Computed values

Calculations on SnSi2O6 (C222) with DFT-PBE yield an a of 5.264 Å, a cell parameter along the b axis of 9.621 Å, a lattice parameter c of 5.923 Å, a calculated density of 2.999 g/cc and an average nearest-neighbor distance of 1.669 Å. Calculations on InAlAsSb (P-4m2) with MACE-MPA-0 (machine-learned potential) (remark: without LO-TO splitting) yield a highest phonon wavenumber at q = 0 (without LO–TO splitting) of 302 cm-1. Calculations on TiC₃O₈ (Cmmm) with DFT (r2SCAN) yield an E_f of -0.24 eV per atom. With EAM (force field), we obtain for Co₂AlCu (P-6m2) a cell volume per atom of 12.3 Å³/atom.